Calculated properties

* the reaction HCHO* → CH2* + O* on Rh(111): RPBE//rev-vdW-DF2 (remark: not checked against measurements) surface reaction energy ΔE, each adsorbate in its own cell -0.23 eV
* dissociation of adsorbed CCHCHCHCC into adsorbed CCCHCHCC and H on Mo(111): r2SCAN+rVV10//rev-vdW-DF2 (remark: not checked against measurements) surface reaction energy ΔE, each adsorbate in its own cell -0.60 eV
* β-Si3N4(0001) with 6.0 Si-H and 6.0 NH per nm², reaction Si-H* + HfCl4 → Si-Cl* + HfHCl3, 1.50 nm² cell: r2SCAN+rVV10 (remark: not checked against measurements) ΔE_rxn (separated reactants → adsorbed products) 0.31 eV, ΔE, separated reactants → separated products 1.05 eV, desorption energy of the gaseous by-product 0.74 eV
* otherwise hydrogen-terminated Si(110) surface, reaction SiH2Cl* + H* → SiH2* + HCl(g) (elimination from an adsorbed fragment; the group's Cl leaves with the other site's H) at two bonded surface atoms (Ge-SiH2Cl and Ge-H), 1.25 nm² cell: r2SCAN+rVV10 (remark: not checked against measurements; the path's product lies well above the lowest) E_rxn to fully separated products 2.86 eV
* bare W(110), reaction Si(OH)(OtBu)3 → Si(OH)(OtBu)2* + OtBu* (Si(OH)(OtBu)3 = tris(tert-butoxy)(hydroxy)silane), 1.13 nm² cell: r2SCAN+rVV10 (remark: not checked against measurements) ΔEr for forming the adsorbed products from the non-interacting reactants, with the surface annealed -3.33 eV
* dissociation of adsorbed O2 into 2 O adatoms on the Si-terminated Mo5Si3(110) surface: r2SCAN+rVV10//rev-vdW-DF2 (remark: not checked against measurements) surface reaction energy ΔE, each adsorbate in its own cell -4.65 eV
* the reaction CCHO* + O* → CCO* + OH* on Ir(211): RPBE//rev-vdW-DF2 (remark: not checked against measurements) surface reaction energy ΔE, each adsorbate in its own cell -0.08 eV
* amorphous HfO2 film surface with an areal OH density of 6.7/nm², reaction Hf(NEtMe)4 → HfC12H32N4(H)* (in which the surface's O-H bond parts, with what it took from the surface in brackets; Hf(NEtMe)4 = tetrakis(ethylmethylamido)hafnium) at a full inhibitor layer of butanethiol (bound by BuSH + OH* → C4H9S* + H2O; 3.3 per nm²), 1.19 nm² cell: rev-vdW-DF2//r2SCAN+rVV10 (remark: not checked against measurements; one patch of a glass that a learned potential made) ΔE_rxn (separated reactants → adsorbed products) -1.13 eV
* Si(100)-(2×1) passivated with one H per dimer atom (two per dimer), etch step (*Si)2(*SiH)SiH + H(g) → (*Si)2SiH2 + *SiH• (H• breaking the Si-Si dimer bond), 1.18 nm² cell: r2SCAN+rVV10 (remark: not checked against measurements) ΔE_rxn (separated reactants → product) -1.31 eV
* F atom transfer from adsorbed Al(CH3)2F to the Al-terminated RuAl(100) surface, leaving Al(CH3)2*: RPBE//rev-vdW-DF2 (remark: this method puts whole depositions too far uphill) surface reaction energy ΔE, each adsorbate in its own cell 0.64 eV
* a-SiO2 with OH:Si = 1:6 (Si36O75H6 cell), reaction Si-O + H2 → Si-H + H-O of one molecule with one Si-O bond, at one 1.61 Å bond picked as typical, with the attacked Si bonded to 4 O, and the leaving O to 2 Si at an angle of 134° to the bond: r2SCAN+rVV10 (remark: this method missed its lab check on reaction energies; the glass is a bond-switching model) ΔE_rxn (vs. free molecule + empty glass, negative = favourable) 1.48 eV
* the reaction H2* + Br* → HBr* + H* on Si-terminated TiSi(210) (axes b < c < a): RPBE//rev-vdW-DF2 (remark: not checked against measurements) surface reaction energy ΔE, each adsorbate in its own cell 1.17 eV
* amorphous SiO2, reaction Si-O + HF → Si-F + H-O of one molecule with one Si-O bond, at one 1.63 Å bond picked as typical, with the attacked Si bonded to 4 O, and the leaving O to 2 Si at an angle of 128° to the bond: r2SCAN+rVV10 (remark: this method missed its lab check on reaction energies; a learned potential made the glass) ΔE_rxn (vs. free molecule + empty glass, negative = favourable) 0.19 eV
* the reaction NH* → H* + N* on Si-terminated tetragonal WSi2(112): rev-vdW-DF2 (remark: not checked against measurements) surface reaction energy ΔE, each adsorbate in its own cell -0.13 eV
* the reaction Mo((CH3)3CN)2(NH2)* → Mo((CH3)3CN)2(NH)* + H* on Mo/N-terminated β-Mo2N(001): RPBE//rev-vdW-DF2 (remark: this method puts whole depositions too far uphill; the program warned about an electronic state) surface reaction energy ΔE, each adsorbate in its own cell -0.03 eV
* the reaction Si3H8* → SiH3SiH2* + SiH3* on Si-terminated tetragonal MoSi2(112) precovered with 16.9 Si per nm², 1.24 nm² cell: r2SCAN+rVV10//rev-vdW-DF2 (remark: not checked against measurements; the surface itself rearranges; the layer rearranges into a lower form than its reference; the layer has a lower arrangement that the search missed) surface reaction energy ΔE, each adsorbate in its own cell -1.62 eV
* reaction Ru(acac)* + H* → Ru* + Hacac* on Ru(10-11), Hacac: acetylacetone (enol), acac: acetylacetonate: rev-vdW-DF2 (remark: this method puts whole depositions too far uphill; close to its periodic image, so may depend on the cell's size) surface reaction energy ΔE, each adsorbate in its own cell 0.58 eV
* reaction N2H4* + CH3O* → CH3OH* + NH2NH* on N-terminated ε-TaN(10-11): r2SCAN+rVV10//rev-vdW-DF2 (remark: not checked against measurements) surface reaction energy ΔE, each adsorbate in its own cell 0.36 eV
* hydroxylated (111) surface of bixbyite-type Y2O3, bearing 3.1 bridging OH groups per square nanometre, reaction OH* + MeSO3H → O3SMe* + H2O (surface group's replacement), 1.94 nm² cell: ωB97M-V//r2SCAN+rVV10 (remark: not checked against measurements; the product isn't quite the equation's) energy of reaction between isolated reactants and isolated products -1.61 eV, product-complex energy relative to the separated reactants (products adsorbed, not yet desorbed) -2.66 eV, desorption energy of the gaseous product 1.05 eV
* CH3NCH* → CH3NC* + H* on the Si/Ti-terminated C54-TiSi2(131) surface (lattice parameters a < b < c): RPBE//rev-vdW-DF2 (remark: not checked against measurements) surface reaction energy ΔE, each adsorbate in its own cell 0.41 eV
* the reaction cyclo[CH2CHCHCHCHCH]* → C6H6* + H* on Cu(111): RPBE//rev-vdW-DF2 (remark: not checked against measurements) surface reaction energy ΔE, each adsorbate in its own cell -0.89 eV
* reaction Ni(dmap)* → Ni* + dmap* on Si-terminated NiSi2(111), dmap: 1-dimethylamino-2-propoxide: RPBE//rev-vdW-DF2 (remark: this method puts whole depositions too far uphill) surface reaction energy ΔE, each adsorbate in its own cell 0.20 eV
* reaction Ru(Me-amd)* → Ru* + Me-amd* on Ru/Si-terminated CsCl-type RuSi(110), Me-amd: N,N'-dimethylacetamidinate: RPBE//rev-vdW-DF2 (remark: this method puts whole depositions too far uphill) surface reaction energy ΔE, each adsorbate in its own cell 0.45 eV
* reaction cod* → cyclo[CCH2CH2CHCHCH2CH2CH]* + H* on Si-terminated IrSi(011) (axes b < a < c), cod: 1,5-cyclooctadiene: r2SCAN+rVV10//rev-vdW-DF2 (remark: not checked against measurements) surface reaction energy ΔE, each adsorbate in its own cell 0.32 eV